Calculated properties

When Rb2Sc2Sb2S (I4/mmm) (in the unit cell of Rb2Sc2Bi2S) is calculated with r2SCAN, the density of states within about 0.2 eV of the Fermi level is 0.205 states/eV per atom.
We ran PET-OMat-S (machine-learned potential) on ordered La4YSbSe0.5S1.5 (C2/m) and found that its lowest optical phonon at the zone centre (negative if imaginary) is -91.87 cm⁻¹.